First-principles data

Cd2Pb2SeS3 in C2, constrained to the Cd2Hg2SeS3 lattice / r2SCAN (remark: without LO-TO splitting) / highest zone-center phonon frequency: 341 cm⁻¹
La2TiTe in R-3m / PBEsol (remark: not the ground state; without LO-TO splitting) / highest zone-center phonon frequency: 179 cm⁻¹
Nb4CuSn in I422, constrained to the Nb4CuGa lattice / PBEsol (remark: without LO-TO splitting) / highest zone-center phonon frequency: 335 cm⁻¹
Zr5TiSi4 in P4/m / PBEsol (remark: without LO-TO splitting) / highest zone-center phonon frequency: 421 cm⁻¹
SrZnSi in P6_3/mmc, constrained to the BaZnSi lattice / r2SCAN (remark: without LO-TO splitting) / highest zone-center phonon frequency: 243 cm⁻¹
ZrNbN2 in P4/mmm, +3.38% [110]/[001] shear strain / SevenNet-0 (machine-learned potential) (remark: without LO-TO splitting) / highest zone-center phonon frequency: 377 cm⁻¹
Ag4Zr2Se3S3 in Cm / PET-OMat-S+D3(BJ) (machine-learned potential) (remark: without LO-TO splitting) / highest zone-center phonon frequency: 353 cm⁻¹
SnGeSeTe in Pm / PBEsol (remark: without LO-TO splitting) / highest zone-center phonon frequency: 166 cm⁻¹